Calculated properties

With PBEsol, we obtain for ZrHfGa2P4F2 in Imm2 (P = 8 GPa) (remark: doubtful) a minimum first-shell coordination distance d_min of F of 1.992 Å.